Simulation summary

We ran r²SCAN on Mn3Fe3Ge2 [Pmmm] (1 + 1 superlattice) and found that its net magnetic moment μ is 1.71 μB/atom.